First-principles data

We ran DFT-HSE06 on interstitial H near the Al2O3/In0.5Ga0.5As(110) interface (0.2 Å into the amorphous Al2O3 from interface 2, the lower (110) face of In0.5Ga0.5As against Al2O3, bonded to 1 As at charge +1, bonded to 1 Al + 1 Ga at charge -1, Fermi level at the VBM of In0.5Ga0.5As, against H2 molecules) (remark: one site in one model; not checked against measurements) and found that its defect formation energy E_f for q = +1 is -0.37 eV.
When interstitial oxygen in amorphous indium gallium zinc oxide (In:Ga:Zn = 2:3:1) (site stable as a peroxide at charge 0, O coordinated by Ga (1.90 Å) and In (2.16 Å), its partner O by Ga (1.94 Å) and Zn (2.18 Å), with EF at the CBM and the chemical potential taken from ½O2) is calculated with DFT-HSE06 (remark: a learned potential made the glass; not checked against measurements, and a related check on crystals missed; one site in one model; includes a lasting rearrangement of the glass), the E^f (q = -2) is -1.80 eV.
When H interstitial defect in the vicinity of the orthorhombic Hf0.5Zr0.5O2(100)/a-Al2O3 interface (3.6 Å into the amorphous Al2O3 from interface 1, bonded to 1 O at charge +1, bonded to 2 Al at charge -1, Fermi level at the VBM of orthorhombic Hf0.5Zr0.5O2, against H2 molecules) is calculated with DFT-r2SCAN (remark: one site in one model; includes a wider rearrangement of the stack; not checked against measurements), the defect formation energy E_f for q = +1 is -2.25 eV.
We ran DFT-HSE06 on an Al vacancy near the interface of SiO2 on the polar faces of Al0.25Ga0.75N (5.9 Å into the Al0.25Ga0.75N from interface 1, the metal face, (0001), of Al0.25Ga0.75N against SiO2, at a site bonded to 4 N, Fermi level at the VBM of Al0.25Ga0.75N, against fcc Al) (remark: one site in one model; the defect moves or rebonds away from this site; not converged with the cell's size; an unsure charge correction; a hybrid's energy for a metal is a doubtful reference; not checked against measurements) and found that its defect formation energy E_f for q = +3 is 6.41 eV.
We ran DFT-HSE06 on interstitial O near the a-HfO2/a-InGaZnO4 interface (3.8 Å into the amorphous HfO2 from interface 1, bonded to 3 Hf at charge +2, bonded to 1 Ga + 2 Hf + 1 In at charge -2, Fermi level at the VBM of amorphous InGaZnO4, against O2 molecules) (remark: one site in one model; its depth differs with its charge; not checked against measurements) and found that its defect formation energy E_f for q = -2 is 4.68 eV.
We ran DFT-HSE06 on interstitial Cl in amorphous Ga-Zn oxide (Ga:Zn = 2:1) (at a site where it rests at charge -1 as a chloride ion, with Cl bonded to Zn at 2.28 Å, Zn at 2.71 Å, Zn at 2.82 Å, Fermi level at the conduction band minimum, against ½Cl2) (remark: a learned potential made the glass; not checked against measurements; one site in one model) and found that its E^f (q = -1) is -1.34 eV.
When Co(cyclo[C(CHCH3)CHCHCHCH]) adsorbed on Co/Si-terminated CoSi2(110) is calculated with RPBE//rev-vdW-DF2 (remark: the same calculation in rev-vdW-DF2 missed its lab check; the surface itself rearranges), the formation energy E_f with respect to solid cobalt and gaseous CH4 and H2 is 7.66 eV.
We ran RPBE//rev-vdW-DF2 on CH2CHCHC on a C54 TiSi2(131) surface terminated by both Si and Ti atoms (indexed with a < b < c) (remark: the same calculation in rev-vdW-DF2 missed its lab check) and found that its formation energy relative to CH4(g) and H2(g) is 4.69 eV.